First-principles data

In6AlP3Sb4 [Cm], Si-on-In substitution (SiIn) (site 4 of 6), 1 out of 18 by DFT-PBEsol → calculated ε(lowest unoccupied) − ε(highest occupied) 0.000 eV
IrCoCu2Al4 [P4mm], Ge-on-Al substitution (GeAl) (next to 4 Cu and 4 Ir), doped with 6.25% germanium by DFT-PBEsol → density of electronic states g(E) within roughly 0.4 eV on either side of the Fermi level 0.345 states/eV per atom, DOS spin polarization near E_F 0.12 %, cell spin magnetic moment 1.702 μB, largest on-site spin moment 0.460 μB
RuIr5 [C2/m], (100) slab, film thickness 8.8 Å by DFT (r2SCAN) → calculated energy gap 0.00 eV
CuAl2-type Ta2Ni [I4/mcm], (101) slab, film thickness 3.8 Å by DFT (r2SCAN) (remark: doubtful: it includes the strain energy of another functional's geometry) → E_surf 2.86 J m-2